H diffusion along the coincidence interface of Ru(0001) with two sheets of graphene (matched at 13:16 surface cells, rotated by 13.9°, graphene strained by -1% and -1%) was studied in RPBE+D4 (remark: the same calculation in r2SCAN missed its lab check; an idealized interface; its electronic state is unsure; its dispersion energy is unsure), where its activation energy for migration of interstitial H along [2-1-10] equals 0.53 eV and its activation energy for migration of interstitial H along [01-10] equals 0.53 eV.

Within r2SCAN meta-GGA, H diffusion along the coincidence interface of Cu(111) with C-terminated 3C-SiC(-1-1-1) (surface cell ratio 13:9, misorientation 13.9°, ε1 = -1.4% and ε2 = -1.4% in SiC) (remark: this method missed its lab check; an idealized interface) is found to have an activation energy for migration of interstitial H along [-101] of 0.49 eV and an activation energy for migration of interstitial H along [1-21] of 0.49 eV.

H diffusion along the Σ17 (530)[001] symmetric tilt grain boundary in bcc Mo was studied in DFT (PBEsol) (remark: the same calculation in r2SCAN missed its lab check), where its activation energy for migration of interstitial H along [001] equals 0.38 eV and its activation energy for migration of interstitial H along [3-50] equals 0.75 eV.